According to DFT-HSE06, Ni on Ge's site in K2NiF4-type Ca2GeO4 (I4/mmm) (remark: further charges may be stable) has a (0/1-) charge transition level above the VBM of 1.36 eV, a (0/1-) charge transition level below the CBM of 3.72 eV, a (1-/2-) charge transition level above the VBM of 2.17 eV and a (1-/2-) charge transition level below the CBM of 2.92 eV.
At the DFT-HSE06 level, the (-112) surface of Hf3TiO8 (P-1) (ending in 2 O over 3 O, from the bulk band edges) shows an electron affinity of 3.34 eV.
According to r²SCAN+rVV10, a chemically disordered alloy of Sc2Te1.125Se1.875 (Fddd) has a ⟨dNN(Sc–Te)⟩ of 2.89 Å and a ⟨dNN(Sc–Se)⟩ of 2.72 Å.
At the r²SCAN+rVV10 with HSE06 band edges level, Co on Cd's site in Cd3SeS2 (Fdd2) (site 16b at 0.01 0.08 0.5) (remark: further charges may be stable) shows a N_unpaired (q = +1) of 4 and a N_unpaired (q = 0) of 3.